SiMe3(NHSiMe3) adsorbed on a free monolayer of WS2, intact molecule, surface coverage 0.72 nm^-2 by RPBE-D3//r²SCAN+rVV10 (remark: not checked against measurements) → adsorption energy (negative if bound) -0.68 eV